Calculated properties

Q: What does r2SCAN give for a Zn atom (bonded to 3 O; to 4 O without the defect; 2.65 Å from the defect) at an O vacancy holding one H (charge +1; as H on metal; the missing O was bonded to 2 In and 2 Zn; nearest metals Zn at 1.8 Å, In at 2.0 Å, In at 2.5 Å, Zn at 2.7 Å and In at 3.5 Å) in amorphous oxide with a metal composition of In:Ga:Zn = 2:1:3 (remark: such values missed their lab check; a learned potential made the glass)?
A: The ⁶⁷Zn NQCC (C_Q) is 51.0 MHz and the quadrupole asymmetry parameter η is 0.76.

Q: What does HSE06 on r2SCAN geometries give for a Zn atom (bonded to 3 O; to 4 O without the defect; 2.28 Å from the defect) at an O vacancy holding one H (charge +1; as H on metal; the missing O was bonded to 1 In and 3 Zn; nearest metals In at 2.0 Å, Zn at 2.1 Å, Zn at 2.3 Å, Zn at 3.1 Å and Zn at 3.2 Å) in amorphous In-Zn-O with In:Zn = 1:5 (remark: such values missed their lab check; a learned potential made the glass)?
A: The ⁶⁷Zn NQCC (C_Q) is 43.6 MHz.

Q: What does LAK on r2SCAN geometries give for a Zn atom (bonded to 4 O; 3.76 Å from the defect) at interstitial H (charge +1; as a hydroxyl; nearest metals Zn at 2.5 Å, Ga at 2.5 Å, Zn at 2.5 Å, In at 2.7 Å and In at 2.7 Å) in amorphous oxide with a metal composition of In:Ga:Zn = 2:1:2 (remark: such values missed their lab check; a learned potential made the glass; includes a lasting rearrangement of the glass)?
A: The ⁶⁷Zn NQCC (C_Q) is 12.8 MHz.

Task: estimate the LAK on r2SCAN geometries result for a Zn atom (bonded to 4 O; 3.52 Å from the defect) at an O vacancy holding one H (charge +1; as H on metal; the missing O was bonded to 4 Zn; nearest metals Zn at 1.8 Å, Zn at 1.8 Å, Zn at 2.0 Å, Zn at 2.4 Å and Zn at 3.1 Å) in amorphous In-Zn oxide (In:Zn = 1:2) (remark: such values missed their lab check; a learned potential made the glass).
Answer: ⁶⁷Zn NQCC (C_Q) 32.9 MHz